{"formula": "TaNi2Pt5", "sg": "Pbam", "xc": "r2SCAN", "average partial charge on tantalum by Bader partitioning [e]": 1.79, "average partial charge on nickel by Bader partitioning [e]": 0.27, "average partial charge on platinum by Bader partitioning [e]": -0.47}
{"formula": "GaSnSe2", "sg": "I4/mcm", "xc": "r2SCAN+rVV10", "average partial charge on gallium by Bader partitioning [e]": 1.03, "average partial charge on tin by Bader partitioning [e]": 0.56, "average partial charge on selenium by Bader partitioning [e]": -0.79}
{"formula": "Ta3Ga2", "sg": "P4/mbm", "xc": "r2SCAN", "average partial charge on tantalum by Bader partitioning [e]": 0.69, "average partial charge on gallium by Bader partitioning [e]": -1.03}
{"formula": "Hf4CuGa3", "sg": "Pmm2", "xc": "r2SCAN", "average partial charge on hafnium by Bader partitioning [e]": 1.39, "average partial charge on copper by Bader partitioning [e]": -1.44, "average partial charge on gallium by Bader partitioning [e]": -1.37}